Simulation summary

1. Hf3SSe2Te3 in P3m1, #156, under biaxial strain of -1.5% in the (0001) plane: rev-vdW-DF2 D(E) averaged from about 0.2 eV below to about 0.2 eV above E_F 0.227 states/eV per atom